{"compound": "Ti2Ir2SiGe", "space_group": "Pmn21", "method": "BEEF-vdW", "remark": "doubtful: it includes the strain energy of another functional's geometry", "ΔE_mix vs. Pnma TiIrSi and Pnma TiIrGe [meV/atom]": 3.354}